Calculated properties

| Crystal | System | Method | Remark | E_seg relative to the same defect in bulk CoSi (negative = bound) [eV] |
|---|---|---|---|---|
| diffusion of the Co vacancy along the coincidence interface of B20 CoSi(001) with TiN(001) | matched at 4:9 surface cells, rotated by 0°, TiN strained by -2.4% and -2.4% | RPBE | the same calculation in r2SCAN missed its lab check; an idealized interface; not relaxed in its magnetic state; the interface was relaxed in a higher electronic state | -0.10 |